DFT results

| Crystal | Symmetry | Functional | Remark | Formation energy referenced to the P2/m phases of SrBa2PbTe4 and SrCd2PbTe4 [meV per atom] |
|---|---|---|---|---|
| Pb2Cd3BaSr2Te8 | C2/m | OFR2 | doubtful: it includes the strain energy of another functional's geometry | 42.40 |